[SCAN] Al2NiPt (space group No. 119): density of states within about 0.2 eV of the Fermi energy = 0.225 states/eV per atom, ⟨vF⟩ = 8.193 10⁵ m/s
[DFT (PBEsol)] Nb3V5 (space group No. 123), on the lattice of V5Mo3: density of states within about 0.2 eV of the Fermi energy = 1.494 states/eV per atom
[DFT (PBEsol)] V2Y2CSi2 (space group No. 12): density of states within about 0.2 eV of the Fermi energy = 0.792 states/eV per atom
[MGGAC] Ga2Mn2Si (space group No. 164), -2% biaxial strain in the (0001) plane: density of states within about 0.2 eV of the Fermi energy = 0.419 states/eV per atom, DOS spin polarization near EF = -27.15 %, largest atomic spin magnetic moment = 2.444 Bohr magnetons
[mBEEF] MgIrLi2 (space group I4/mmm) (remark: doubtful): density of states within about 0.2 eV of the Fermi energy = 0.439 states/eV per atom, ⟨vF⟩ = 4.874 10⁵ m/s
[MS-B86bl] CuCrV2 (space group No. 123): density of states within about 0.2 eV of the Fermi energy = 0.941 states/eV per atom, ⟨vF⟩ = 2.514 10⁵ m/s
[DFT (r2SCAN)] Co2RhMgC (space group No. 123), +1.5% biaxial strain in the (001) plane: density of states within about 0.2 eV of the Fermi energy = 0.486 states/eV per atom, DOS spin polarization near EF = -8.48 %, largest atomic spin magnetic moment = 1.349 Bohr magnetons
[rSCAN] bcc copper: density of states within about 0.2 eV of the Fermi energy = 0.289 states/eV per atom, ⟨vF⟩ = 11.62 10⁵ m/s
[DFT (PBEsol)] ZnPd2Co (space group No. 99), +0.75% biaxial strain in the (001) plane: density of states within about 0.2 eV of the Fermi energy = 0.806 states/eV per atom, ⟨vF⟩ = 3.037 10⁵ m/s, DOS spin polarization near EF = -53.79 %, largest atomic spin magnetic moment = 1.595 Bohr magnetons, magnetocrystalline anisotropy energy (positive for an easy axis) = 0.108 meV/atom, volumetric magnetocrystalline anisotropy Kmc (positive for easy axis, negative for easy plane) = 1.317 MJ/m³
[DFT (PBEsol)] AlPbZnZr (space group No. 47), -1.6% biaxial strain in the (001) plane: density of states within about 0.2 eV of the Fermi energy = 0.425 states/eV per atom, total energy per atom referenced to zero strain = 3.846 meV/atom, avg. in-plane stress (+ = tension) = -1.992 GPa
[rev-vdW-DF2] NiAgBa2Sb2 (space group No. 187): density of states within about 0.2 eV of the Fermi energy = 0.622 states/eV per atom, DOS spin polarization near EF = -21.87 %, largest atomic spin magnetic moment = 0.158 Bohr magnetons
[DFT (r2SCAN)] Sn4CuAuPd4 (space group No. 6), +2.4% uniaxial strain along [010]: density of states within about 0.2 eV of the Fermi energy = 0.327 states/eV per atom, total energy per atom referenced to zero strain = 3.311 meV/atom, axial stress under uniaxial loading (tensile positive) = 2.332 GPa
[OFR2] BiAuEu (space group No. 194) (remark: doubtful: the average over energy may be far from the value at the Fermi level itself, and can even change the other way): density of states within about 0.2 eV of the Fermi energy = 1.264 states/eV per atom, DOS spin polarization near EF = 92.75 %
[mBEEF] Cu7Ag2 (space group No. 162): density of states within about 0.2 eV of the Fermi energy = 0.274 states/eV per atom
[DFT (PBEsol)] Al3PtRu2 (space group No. 123): density of states within about 0.2 eV of the Fermi energy = 0.497 states/eV per atom, GH = 101.0 GPa, Young's modulus E in the Hill approximation = 261.7 GPa, c11 = 309.1 GPa, c12 = 180.0 GPa, c13 = 146.9 GPa
[BLYP] Mn4TiSc (space group No. 216), spins tetrahedral: density of states within about 0.2 eV of the Fermi energy = 1.550 states/eV per atom, largest atomic spin magnetic moment = 0.360 Bohr magnetons
[DFT (LDA)] zirconium(IV) telluride (space group No. 166): density of states within about 0.2 eV of the Fermi energy = 0.309 states/eV per atom, ⟨vF⟩ = 4.588 10⁵ m/s
[DFT (PBEsol)] rhombohedral perovskite CuLaO3: density of states within about 0.2 eV of the Fermi energy = 0.269 states/eV per atom
[BEEF-vdW] CdGd3Mg2 (space group No. 65): density of states within about 0.2 eV of the Fermi energy = 1.213 states/eV per atom, DOS spin polarization near EF = -12.61 %, largest atomic spin magnetic moment = 6.933 Bohr magnetons
[BLYP] Cu2RuIr3 (space group No. 99), on the lattice of Ir3NiCu2: density of states within about 0.2 eV of the Fermi energy = 0.793 states/eV per atom
[PBEsol+D3(BJ)] SrBa2In3AsSb2 (space group No. 38): density of states within about 0.2 eV of the Fermi energy = 0.451 states/eV per atom
[BLYP] Cu2AuLa (space group No. 63): density of states within about 0.2 eV of the Fermi energy = 0.557 states/eV per atom, ΔE relative to Amm2 = 8.01 meV/atom
[WC] LiNi2Co (space group No. 123): density of states within about 0.2 eV of the Fermi energy = 0.793 states/eV per atom, ⟨vF⟩ = 3.192 10⁵ m/s, DOS spin polarization near EF = -56.09 %, largest atomic spin magnetic moment = 1.617 Bohr magnetons, magnetocrystalline anisotropy energy (positive for an easy axis) = -0.023 meV/atom, volumetric magnetocrystalline anisotropy Kmc (positive for easy axis, negative for easy plane) = -0.336 MJ/m³
[HSE12s] Ba2Pt2Pd2As3 (space group I-4m2), on the lattice of Ba2Pt2Pd2P3 (remark: doubtful): density of states within about 0.2 eV of the Fermi energy = 0.280 states/eV per atom